Calculated properties

DD-PBE0 on HSE06 geometries run on α-Al2O3 [R-3c], C on O's site next to Ga on Al's site, charge -1, spin 1/2, about C1 symmetry finished: net unpaired spin on all aluminum atoms combined = 0.09 electrons, net unpaired spin on all carbon atoms combined = 0.74 electrons, net unpaired spin on all gallium atoms combined = 0.02 electrons, net unpaired spin on all oxygen atoms combined = 0.16 electrons
PBEsol on HSE06 geometries run on wurtzite AlN [P63mc], Hf on Al's site next to Hf on Al's site, charge -1, spin 1/2, about Cs symmetry finished: net unpaired spin on all aluminum atoms combined = 0.23 electrons, net unpaired spin on all hafnium atoms combined = 0.50 electrons, net unpaired spin on all nitrogen atoms combined = 0.27 electrons